Within DFT-PBEsol, the magnesium lanthanum nickel germanide MgLaNi2Ge2 (#164) is found to have a bulk elastic modulus of 104 GPa.
C2F4InLu3 (#8) was studied in DFT-PBEsol, where its average electron effective mass equals 0.49 mₑ.
the calcium palladium silver silicide CaPdAgSi2 (#119) was studied in DFT-PBEsol, where its bulk elastic modulus equals 106 GPa.
Within hybrid DFT (HSE06), the strontium silver sulfide SrAg2S2 (#141) (-1% uniaxial strain along [110]) is found to have a volume per atom of 24 Å³ per atom.